Computed values

According to DFT-HSE06, BaCuGa2 [Cmcm] has a heat of formation of -0.38 eV/atom. According to DFT-PBEsol, Co3Ni2Cu3 [R3m] has a heat of formation of 0.06 eV/atom.